DFT results

HISS run on MgPtIn (F-43m, No. 216) finished: density of electronic states g(E) within roughly 0.4 eV on either side of the Fermi level = 0.362 states/eV per atom